Task: estimate the DFT code (r²SCAN) result for WS2:Nb ([Nb] = 10^20.6 cm⁻³, growth temperature 850 °C, anion share 0.85).
Answer: log10 of the holes per cm³ 20.60 and supersaturation -0.0799 eV

Q: What does the learned potential PET-MAD (on structures that it relaxed and DFT didn't) give for orthorhombic CaO4Tl2 in Cmcm, no. 63 (ion: Ca, by: vacancy)?
A: The migration barrier for Ca by vacancies, by a learned potential is 1.51 eV.

Task: estimate the r²SCAN+rVV10 result for a (001)-oriented orthorhombic As2Cs3Lu surface in Immm, no. 71 (remark: perhaps lowered by a distortion).
Answer: surface energy 0.20 J/m2

Q: What does GGA-PBEsol give for threefold F in HfO2, 4.6 nm on 1.6 nm of SiO2 with a dipole of −0.2 V?
A: The equivalent oxide thickness is 2.64 nm.

Task: estimate the r²SCAN result for Sb in the Si(001) surface at a strain of +0.5% and Br chemical potential Δμ = −0.5 eV.
Answer: surface energy 0.829 J/m², clearing potential -1.08 eV and distance to a phase boundary 0.57 eV

Q: What does r²SCAN+rVV10 give for rhombohedral Sb2SnTe4 in R-3m, no. 166?
A: The barrier to sliding is 2.60 meV/Å².

Task: estimate the embedded-cluster CASCI(3,5) on r²SCAN orbitals result for Rb2NaAlF6:Cr³⁺ under a pressure of 2 GPa.
Answer: ²E level 1.967 eV, ⁴T2 absorption 1.805 eV and emission energy 1.484 eV

Q: What does PySCF (B3LYP, small basis) give for the H2Si(NMe2)2 precursor at a process temperature of 100 °C?
A: The saddle energy on oxide is 0.39 eV, the reaction energy on oxide is -0.64 eV, the log10 of the exposure that coats the hole, in Pa·s is 8.32 and the log10 of the slower surface's coated share is -8.79.